formula & space group & case & theory & remark & result \\
\hline
gaseous AlH2(NHMe) & - & name: dihydrido(methylamido)aluminium & G0W0@ωB97X-D3(BJ)//ωB97X-D3(BJ) & not checked against measurements & binding energy of occupied level 8 (counted from the highest, with levels of like energy grouped) 21.7 eV; binding energy of occupied level 9 (counted from the highest, with levels of like energy grouped) 27.0 eV \\
amorphous HfO2 with 6.7 OH per nm² & - & band of the O-H stretch of hydrogen-bonded OH bonded to two Hf (the lower in wavenumber of 2 such; one mode per cell) at the reacting site after the step O-H* + MoO2Cl2 → O-MoO2Cl* + HCl, 1.2 nm² cell & DFT-PBEsol & not checked against measurements; one small patch, and a learned potential made the glass; the product may have lower forms; rough, from few k-points & infrared intensity (per cell, summed over both in-plane directions) 850 km/mol \\
In$_{2}$O$_{3}$ in the amorphous phase & - & In atom (bonded to 6 O at 2.12 to 2.42 Å), defect-free, quenched sample 6 & DFT-r2SCAN & such values missed their lab check, which had only other elements; a learned potential made the glass & quadrupole coupling C_Q of ¹¹⁵In 155 MHz; field-gradient asymmetry η 0.51 \\
amorphous In-Zn oxide (In:Zn = 5:1) & - & O atom (bonded to 3 In and 1 Zn; 3.29 Å from the defect) at an O vacancy holding one H (charge +1; as H on metal; the missing O was bonded to 2 In and 2 Zn; nearest metals Zn at 1.9 Å, In at 2.2 Å, In at 2.3 Å, Zn at 2.7 Å and In at 3.8 Å) & DFT-r2SCAN & such values missed their lab check; a learned potential made the glass; the sign means little, as η is near 1 & quadrupole coupling C_Q of ¹⁷O -2.78 MHz; field-gradient asymmetry η 0.91 \\
HfZrO$_{4}$ & Pc & complex formed by an Al atom occupying a Hf lattice site and an Al atom occupying a Hf lattice site, polar orthorhombic phase, Hf and Zr in alternate (001) planes, charge -1, spin 1/2, about C1 symmetry, nucleus: Zr with 7 O at 2.03 to 2.33 Å, 2.22 Å from the atom with the most spin & DFT-HSE06 & this charge is never the stable one; the isotropic part is numerically unsure by about 3 MHz; the isotropic part lacks core polarization & principal ⁹¹Zr hyperfine value (smallest in size) 4.74 MHz; principal ⁹¹Zr hyperfine value (middle in size) 6.15 MHz; principal ⁹¹Zr hyperfine value (largest in size) 6.65 MHz \\
zinc-blende ZnSe & F-43m & N on Se's site next to a vacancy of Se, charge -1, atom: N with 4 Zn at 1.91 to 1.98 Å, part of the defect & DFT-r2SCAN & - & Bader charge of N (ground state) -1.44 e \\
bare buckled-dimer Ge(100)-p(2×2) surface & - & band of the N-C stretch of CH2 bonded to C and N (2 modes per cell) at the reacting site after the step Hf(NEtMe)4 → Hf(NEtMe)3* + NEtMe*, 1.3 nm² cell & DFT-PBEsol & another conformer than in r2SCAN+rVV10; the product may have lower forms & harmonic wavenumber (intensity-weighted mean) 834 cm-1 \\
galena (PbS) & Fm-3m & interstitial Au & r2SCAN+rVV10 & - & distance from the Au atom to its nearest neighbour, S (charge +1) 2.31 Å \\